Calculations on orthorhombic MoTaS4 in Pbcm with r2SCAN yield a bulk modulus of 41 GPa.
Calculations on a (103) slab of tetragonal Co5SiB2 in I4/mcm with r2SCAN yield an E_surf of 2.48 J/m2.
Calculations on the (44-1) surface of Lu2NiSi6 in C2/m (no spin) with r2SCAN yield a workfunction of 3.99 eV.
Calculations on La3AlS6 in Cmc21 with HSE06 yield a formation energy per atom of -2.17 eV atom⁻¹.
With HSE06 with spin-orbit coupling, we obtain for rhombohedral SnCaSeS in R3m a minimum direct gap minus fundamental gap from HSE06 with spin-orbit coupling of 0.00 eV and a HSE06 energy gap without minus with spin-orbit interaction of 0.05 eV.
Calculations on orthorhombic Al2ZnP2S in Pca21 with r2SCAN yield a bulk modulus of 84 GPa.
With r2SCAN, we obtain for triclinic Er3As5O12 in P1 a formation energy per atom of -2.36 eV atom⁻¹.
Calculations on tetragonal LaB2C2 in P4/mbm with r2SCAN yield a net spin moment of 0.00 μ_B/atom.
Calculations on hexagonal W6TaKS14 in P-6 with HSE06 yield a calculated E_g^SOC of 1.97 eV.
With r2SCAN, we obtain for orthorhombic LuLaO3 a formation energy per atom of -3.78 eV atom⁻¹.
With r2SCAN+rVV10, we obtain for Ca4Sb2Te in I-42d a volume of 30.0 A^3/atom.
With band alignment (HSE06, as a correction to r2SCAN+rVV10), we obtain for a (100) slab of tetragonal NbKO3 in P4mm (against: water) (remark: about 0.9 eV less on a face of like energy; a learned potential puts a cut that couldn't be used 0.21 J/m² lower) a lesser of the H₂ and O₂ evolution margins in neutral water at the lowest-energy facet with the HSE06 hybrid functional of 0.37 eV.